Computed values

| crystal | symmetry | case | functional | remark | result | experimental value |
|---|---|---|---|---|---|---|
| ScCuSi(10-10) | #189 | 11.0 Å thick film | DFT-PBEsol | - | electronic DOS in a window of about ±0.2 eV centered on the Fermi energy 0.318 states/eV per atom | - |
| Au3Zn(111) | #221 | 4.6 Å thick film | DFT-PBE | doubtful: the k-mesh, or the interpolation on it, may be too coarse | electronic DOS in a window of about ±0.2 eV centered on the Fermi energy 0.458 states/eV per atom | - |
| D022 zirconium trialuminide(100) | - | 4.0 Å thick film | DFT (r2SCAN) | - | electronic DOS in a window of about ±0.2 eV centered on the Fermi energy 0.954 states/eV per atom | - |
| HfNbCN(11-20) | #160 | 9.5 Å thick film | DFT-PBE | doubtful | electronic DOS in a window of about ±0.2 eV centered on the Fermi energy 0.272 states/eV per atom | - |
| actinium dihydride (AcH2) | #225 | (111) slab, 13.5 Å thick film | DFT (r2SCAN) | - | electronic DOS in a window of about ±0.2 eV centered on the Fermi energy 0.304 states/eV per atom | - |
| Ni | Fm-3m | - | RPBE | - | electronic DOS in a window of about ±0.2 eV centered on the Fermi energy 1.614 states/eV per atom; average band velocity magnitude at E_F 2.947 10⁵ m/s; spin polarization P close to the Fermi level -79.49 %; largest local magnetic moment (spin contribution) 0.639 μ_B | ordered moment 0.6 μB (fcc, for Ni, 0 K, neutron diffraction) |
| ThNiIn(10-10) | #189 | 6.3 Å thick film | r2SCAN+rVV10 | - | electronic DOS in a window of about ±0.2 eV centered on the Fermi energy 1.077 states/eV per atom | - |
| ZnAl2(001) | #71 | 4.2 Å thick film | DFT (LDA) | - | electronic DOS in a window of about ±0.2 eV centered on the Fermi energy 0.446 states/eV per atom | - |
| ordered CdS0.5Se0.5(110) | #123 | 8.3 Å thick film | revPBE | - | electronic DOS in a window of about ±0.2 eV centered on the Fermi energy 0.101 states/eV per atom | - |
| TiW2CN2 | P-6m2 | (11-20) surface, 5.7 Å film | DFT (r2SCAN) | - | electronic DOS in a window of about ±0.2 eV centered on the Fermi energy 0.636 states/eV per atom | - |
| TiIrSi2 | #11 | - | DFT-PBEsol | - | electronic DOS in a window of about ±0.2 eV centered on the Fermi energy 0.540 states/eV per atom | - |
| Cu2Zn(100) | #12 | 7.9 Å thick film | DFT (LDA) | - | electronic DOS in a window of about ±0.2 eV centered on the Fermi energy 0.268 states/eV per atom | - |
| KHg2 | - | (110) film, about 11 Å thick, with Cd for the outermost Hg | DFT (r2SCAN) | doubtful | electronic DOS in a window of about ±0.2 eV centered on the Fermi energy 0.455 states/eV per atom | - |
| FeNiB2(010) | #31 | 15.3 Å thick film | revPBE | doubtful | electronic DOS in a window of about ±0.2 eV centered on the Fermi energy 0.515 states/eV per atom | - |
| InLiO | #123 | - | DFT-PBE | - | electronic DOS in a window of about ±0.2 eV centered on the Fermi energy 0.160 states/eV per atom; average band velocity magnitude at E_F 7.453 10⁵ m/s | - |
| NiHgAl4(11-20) | #166 | 8.3 Å thick film | DFT-PBEsol | - | electronic DOS in a window of about ±0.2 eV centered on the Fermi energy 0.432 states/eV per atom | - |
| ordered Hf0.5Zr0.5N(100) | #59 | 7.9 Å thick film | DFT-PBE | - | electronic DOS in a window of about ±0.2 eV centered on the Fermi energy 0.520 states/eV per atom | - |
| Cu2ZrP2(0001) | #164 | 12.2 Å thick film | vdW-DF-C09 | - | electronic DOS in a window of about ±0.2 eV centered on the Fermi energy 0.181 states/eV per atom | - |
| vanadium diselenide (VSe2) | #164 | two-dimensional structure, 1-layer | vdW-DF | - | electronic DOS in a window of about ±0.2 eV centered on the Fermi energy 0.495 states/eV per atom; spin polarization P close to the Fermi level -14.34 %; largest local magnetic moment (spin contribution) 0.633 μ_B | - |
| NbSSe | P-3m1 | sheet, 2 layers | vdW-DF-cx | - | electronic DOS in a window of about ±0.2 eV centered on the Fermi energy 0.868 states/eV per atom | - |
| TiRuO4(010) | #65 | 6.7 Å thick film | DFT-PBE | - | electronic DOS in a window of about ±0.2 eV centered on the Fermi energy 0.505 states/eV per atom; spin polarization P close to the Fermi level -32.97 %; largest local magnetic moment (spin contribution) 0.866 μ_B | - |
| β-LiPb(110) | - | 12.4 Å thick film | DFT (r2SCAN) | - | electronic DOS in a window of about ±0.2 eV centered on the Fermi energy 0.294 states/eV per atom | - |
| Ag2CuSn(010) | #11 | 4.6 Å thick film | DFT-PBEsol | - | electronic DOS in a window of about ±0.2 eV centered on the Fermi energy 0.515 states/eV per atom | - |
| FeCo2(0001) | #164 | 6.2 Å thick film | DFT (LDA) | - | electronic DOS in a window of about ±0.2 eV centered on the Fermi energy 2.769 states/eV per atom; largest local magnetic moment (spin contribution) 0.000 μ_B | - |
| Ti2AuCu | P4mm | - | DFT (r2SCAN) | - | electronic DOS in a window of about ±0.2 eV centered on the Fermi energy 0.511 states/eV per atom; average band velocity magnitude at E_F 4.109 10⁵ m/s | - |
| CoPdNiSi6(100) | #44 | 3.8 Å thick film | DFT-PBEsol | doubtful | electronic DOS in a window of about ±0.2 eV centered on the Fermi energy 0.335 states/eV per atom | - |
| ferrite (iron) | - | (111) slab, 5.7 Å thick film | DFT-PBEsol | - | electronic DOS in a window of about ±0.2 eV centered on the Fermi energy 1.216 states/eV per atom; spin polarization P close to the Fermi level -52.63 %; largest local magnetic moment (spin contribution) 2.896 μ_B | - |
| rock-salt zirconium mononitride(110) | #225 | 9.6 Å thick film | DFT (LDA) | - | electronic DOS in a window of about ±0.2 eV centered on the Fermi energy 0.354 states/eV per atom | - |
| NaCl-type yttrium antimonide(001) | - | 9.2 Å thick film | r2SCAN+rVV10 | - | electronic DOS in a window of about ±0.2 eV centered on the Fermi energy 0.084 states/eV per atom | - |
| ordered PdSe0.5Te0.5(11-20) | #187 | 6.1 Å thick film | DFT-PBE | - | electronic DOS in a window of about ±0.2 eV centered on the Fermi energy 0.500 states/eV per atom | - |
| NiCu5(100) | #12 | 6.1 Å thick film | DFT-PBEsol | - | electronic DOS in a window of about ±0.2 eV centered on the Fermi energy 0.490 states/eV per atom | - |
| 2H-NbSe2 | P63/mmc | sheet, 1 layer | r2SCAN+D3(BJ) | - | electronic DOS in a window of about ±0.2 eV centered on the Fermi energy 0.918 states/eV per atom | - |